Simulation summary

Calculations on the reaction Ru(Me-amd)* → Ru* + Me-amd* on Al-terminated RuAl(100) (Me-amd: N,N'-dimethylacetamidinate) with rev-vdW-DF2 (remark: this method missed its lab check) yield a barrier height from the adsorbed reactant to the transition state of 0.46 eV.
Calculations on the loss of one H atom from adsorbed CH3N(CH)CH3 to the Ir(111) surface, leaving CH3N(CH)CH2* and H* with rev-vdW-DF2 (remark: this method missed its lab check) yield a barrier height from the adsorbed reactant to the transition state of 0.86 eV.
Calculations on the reaction Ta(cyclo[CCHCHCHCH])(Cp)* → Ta(Cp)* + cyclo[CCHCHCHCH]* on Si-terminated TaSi2(10-12) with rev-vdW-DF2 (remark: this method missed its lab check) yield a barrier height from the adsorbed reactant to the transition state of 0.86 eV.
Calculations on the decomposition CHC* → C2* + H* over Si-terminated IrSi(011), indexed with b < a < c with r2SCAN+rVV10//rev-vdW-DF2 (remark: the same calculation in rev-vdW-DF2 missed its lab check) yield a barrier height from the adsorbed reactant to the transition state of 2.15 eV.
Calculations on *CH2CCH → *CHCCH + *H on CoSi2(111) (Si-terminated) with optB88-vdW//rev-vdW-DF2 (remark: the same calculation in rev-vdW-DF2 missed its lab check) yield a barrier height from the adsorbed reactant to the transition state of 1.46 eV.
With optB88-vdW//rev-vdW-DF2, we obtain for the dissociation step *CH3C(CH)NCCHN → *CH3C(CH)NC + *HCN on the (100) facet of CoSi terminated by both Co and Si (remark: the same calculation in rev-vdW-DF2 missed its lab check) a barrier height from the adsorbed reactant to the transition state of 1.20 eV.
Calculations on bond cleavage in CO2* yielding CO* + O* on ε-TaN(10-11) terminated by N atoms with optB88-vdW//rev-vdW-DF2 (remark: the same calculation in rev-vdW-DF2 missed its lab check) yield a barrier height from the adsorbed reactant to the transition state of 0.09 eV and a transition-state energy relative to the gas-phase reactant of -2.52 eV.
With optB88-vdW//rev-vdW-DF2, we obtain for the reaction Rh(cod)(Cp)* → Rh(cod)* + (Cp)* on Rh(111) precovered with 10.2 H per nm² (1.57 nm² cell, cod: 1,5-cyclooctadiene) (remark: the same calculation in rev-vdW-DF2 missed its lab check on clean surfaces' barriers; the saddle is mainly another motion than the bond's breaking) a barrier height from the adsorbed reactant to the transition state of 0.68 eV.
Calculations on the reaction Si(CH3)(N(C(CH3)(NCH(CH3)2))(CH(CH3)2))* → SiN(C(CH3)(NCH(CH3)2))(CH(CH3)2)* + CH3* on Cu(111) with rev-vdW-DF2 (remark: this method missed its lab check) yield a barrier height from the adsorbed reactant to the transition state of 1.23 eV.
Calculations on the reaction CH2* → CH* + H* on Si-terminated ZrSi2(021) (axes c < a < b) with rev-vdW-DF2 (remark: this method missed its lab check) yield a barrier height from the adsorbed reactant to the transition state of 0.76 eV.
With RPBE//rev-vdW-DF2, we obtain for the reaction Ti(Cp)* → Ti* + (Cp)* on Si-terminated TiSi(210) (axes b < c < a) (remark: DFT didn't follow the whole path) a barrier height from the adsorbed reactant to the transition state of 2.04 eV.
With optB88-vdW//rev-vdW-DF2, we obtain for the reaction BO* → B* + O* on Al-terminated θ-CuAl2(001) (remark: the same calculation in rev-vdW-DF2 missed its lab check) a barrier height from the adsorbed reactant to the transition state of 0.77 eV.
Calculations on the dissociation of adsorbed N2 into 2 N adatoms on Si-terminated tetragonal MoSi2(112) at an initial N coverage of 9.7 nm⁻² (lateral cell area: 1.24 nm²) with r2SCAN+rVV10//rev-vdW-DF2 (remark: the same calculation in rev-vdW-DF2 missed its lab check on clean surfaces' barriers; the surface itself rearranges; the layer has a lower arrangement that the search missed; may include a further rebuilding of the surface) yield a barrier height from the adsorbed reactant to the transition state of 0.63 eV.
With rev-vdW-DF2, we obtain for the reaction Ti(NH2)F2* → Ti(NH2)F* + F* on N/Ti-terminated TiN(100) (remark: this method missed its lab check) a barrier height from the adsorbed reactant to the transition state of 1.38 eV.
With optB88-vdW//rev-vdW-DF2, we obtain for *CH2NH → *CH2N + *H on NiSi2(111) (Si-terminated) (remark: the same calculation in rev-vdW-DF2 missed its lab check) a barrier height from the adsorbed reactant to the transition state of 1.13 eV and a transition-state energy relative to the gas-phase reactant of -0.32 eV.
Calculations on OSiO(ads) → SiO(ads) + O(ads) on Ni-terminated δ-Ni2Si(100) (axes b < a < c) with rev-vdW-DF2 (remark: this method missed its lab check) yield a barrier height from the adsorbed reactant to the transition state of 0.66 eV.
With optB88-vdW//rev-vdW-DF2, we obtain for Mo(CH2CHCH2)2(a) → Mo(CH2CHCH2)(a) + CH2CHCH2(a) on the molybdenum (110) surface (remark: the same calculation in rev-vdW-DF2 missed its lab check) a barrier height from the adsorbed reactant to the transition state of 0.89 eV.
With RPBE//rev-vdW-DF2, we obtain for the reaction Si(CH3)(OC(CF3)(CHC(CF3)(O)))* → hfac* + SiCH3* on Ru(0001) (hfac: hexafluoroacetylacetonate) a barrier height from the adsorbed reactant to the transition state of 0.24 eV.
Calculations on CH2NH(ads) → CH2(ads) + NH(ads) on Mo5Si3(110) with Si termination with rev-vdW-DF2 (remark: this method missed its lab check; a much lower path may exist) yield a barrier height from the adsorbed reactant to the transition state of 1.68 eV and a transition-state energy relative to the gas-phase reactant of -0.59 eV.
Calculations on the decomposition of adsorbed PO to O and P adatoms over Ru/Si-terminated RuSi(110) (CsCl prototype) with rev-vdW-DF2 (remark: this method missed its lab check) yield a barrier height from the adsorbed reactant to the transition state of 0.89 eV.
With optB88-vdW//rev-vdW-DF2, we obtain for the reaction AlFI3* → AlI3* + F* on Al-terminated γ-TiAl(110) (remark: the same calculation in rev-vdW-DF2 missed its lab check; the path may rise further; only an estimate, as no saddle converged; a reactant or product has no intact minimum; further bonds break past the saddle) a barrier height from the adsorbed reactant to the transition state of 0.90 eV.
With r2SCAN+rVV10//rev-vdW-DF2, we obtain for the dissociation of adsorbed NiI2 into adsorbed NiI and I on the Ni/Si-terminated NiSi(111) surface (remark: the same calculation in rev-vdW-DF2 missed its lab check) a barrier height from the adsorbed reactant to the transition state of 0.12 eV.
Calculations on cyclo[C(CH2CH3)CH2CH2CH2CH]_ads → cyclo[C(CH2CH3)CH2CH2CHCH]_ads + H_ads at the Al/Co-terminated CoAl(110) surface with RPBE//rev-vdW-DF2 (remark: the reactant is unbound in this method, so this means little) yield a barrier height from the adsorbed reactant to the transition state of 0.40 eV.
With r2SCAN+rVV10//rev-vdW-DF2, we obtain for the reaction HCHO* → HCO* + H* on Pt(111) (remark: the same calculation in rev-vdW-DF2 missed its lab check) a barrier height from the adsorbed reactant to the transition state of 0.19 eV and a transition-state energy relative to the gas-phase reactant of -0.85 eV.